Q: What does LDA give for Ti3Si (Pm-3n)?
A: The magnetic moment is 0.00 μ_B/atom.

Task: estimate the r²SCAN result for Rh2SiP2 (P63/mmc).
Answer: magnetic moment 0.00 μ_B/atom

Task: estimate the r2SCAN+rVV10 result for Tl2PbSiTe4 (I-42m).
Answer: magnetic moment 0.00 μ_B/atom

Q: What does r²SCAN give for the cesium gold fluoride CsAu2F7 (Aea2)?
A: The magnetic moment is 0.00 μ_B/atom.